compound  case  functional  remark  F-N distance at the transition state (a bond that the reaction breaks) [Å]  lower bound on the transition state's imaginary frequency [cm-1]
bare Cu(110)  etch step NF3(g) → F (on 2 Cu) + NF2 (on 2 Cu) (NF3 breaking its N-F bond), 1.08 nm² cell  r²SCAN+rVV10  -  1.53  416
clean Ti(0001) surface  etch step NF3(g) → 3 F (each on 3 Ti) + N (on 3 Ti) (NF3 breaking its N-F bond), 1.19 nm² cell  r²SCAN+rVV10  r2SCAN+rVV10's magnetism here may be an artefact  1.50  476